[DFT (r2SCAN)] Ta6Ru5Rh in C2/m, monoclinic, (100) surface plane, 12.5 Å film: density of states within about 0.2 eV of the Fermi level = 0.857 states/eV per atom
[r2SCAN+rVV10] Ti2CoGa in P4/mmm: density of states within about 0.2 eV of the Fermi level = 1.032 states/eV per atom, mean Fermi velocity = 1.990 10⁵ m/s
[DFT (r2SCAN)] Cu4Zn5 in I4/mmm, (100) surface, 7.9 Å film (remark: doubtful): density of states within about 0.2 eV of the Fermi level = 0.243 states/eV per atom
[HLE17] TiPdAu2 in Pmmn, orthorhombic, (100) surface plane, 4.7 Å film: density of states within about 0.2 eV of the Fermi level = 0.944 states/eV per atom